Ga<sub>2</sub>GeO<sub>5</sub> (space group Cmcm, no. 63) (temperature: 300, carriers: electrons, doping: 19) was studied in AMSET in r2SCAN with spin-orbit coupling, where its mobility of electrons at 300 K by AMSET equals 139 cm²/(V s), its Seebeck coefficient with 10¹⁹ electrons per cm³ at 300 K by AMSET equals -117 μV/K and its peak power factor with electrons at 300 K by AMSET equals 2.9 μW/(cm K²).
Within AMSET in r2SCAN with spin-orbit coupling, zirconium disulphide (space group P-3m1, no. 164) (temperature: 300, carriers: electrons, doping: 19) is found to have a mobility of electrons at 300 K by AMSET of 36 cm²/(V s), a Seebeck coefficient with 10¹⁹ electrons per cm³ at 300 K by AMSET of -336 μV/K and a peak power factor with electrons at 300 K by AMSET of 28.9 μW/(cm K²). Experimentally, ZrS2 (P-3m1) has an electron mobility of 4.3 cm²/(V s) (C6 (CdI2 type), single crystal, 1.1e+18 carriers per cm³, in the basal plane, 298 K, Hall mobility, n-type).
Within AMSET in r2SCAN, 6H-carborundum (temperature: 300, carriers: electrons, doping: 19) is found to have a mobility of electrons at 300 K by AMSET of 1320 cm²/(V s), a Seebeck coefficient with 10¹⁹ electrons per cm³ at 300 K by AMSET of -360 μV/K and a peak power factor with electrons at 300 K by AMSET of 52.2 μW/(cm K²). When it is measured, the electron mobility is 400 cm²/(V s) (6H, 298 K, Hall mobility, n-type, donor concentration 1e16 cm-3).
Within AMSET in r2SCAN with spin-orbit coupling, GaAg<sub>2</sub>BSe<sub>4</sub> (space group I-4, no. 82) (temperature: 300, carriers: electrons, doping: 19) is found to have a mobility of electrons at 300 K by AMSET of 442 cm²/(V s), a Seebeck coefficient with 10¹⁹ electrons per cm³ at 300 K by AMSET of -95 μV/K and a peak power factor with electrons at 300 K by AMSET of 6.8 μW/(cm K²).